{"compound": "rubidium tellurate (Rb2TeO4)", "space_group": "I4/mmm, No. 139", "system": "neutral interstitial argon atom, 35-atom cell", "method": "r2SCAN+D3(BJ)", "calculated widest gap in the density of states around EF [eV]": 1.978, "calculated E_gap (HOMO-LUMO) [eV]": 1.978}
{"compound": "As2Ca3P", "space_group": "P-62m, No. 189", "system": "neutral vacancy on the phosphorus sublattice, 36-atom cell, from the pure elements", "method": "PET-OMat-S (machine-learned potential)", "defect formation energy [eV]": 1.77}